r²SCAN+rVV10 run on Si(001)-2×1 with all other surface sites capped by H, gain peak (mostly the antisymmetric Ge-H stretch of GeH3 bonded to Ge) in the infrared difference spectrum (after less before, reacting groups only, field normal to the surface, 20 cm-1 line width) of the step Ge2H6(g) → Ge2H5* + H* (at the two atoms of one dimer (bare Ge and bare Ge)), 2.4 nm² surface cell (remark: not checked against measurements; the product may have lower forms) finished: infrared intensity gained (per cell, as that of one line of the same height) = 80 km/mol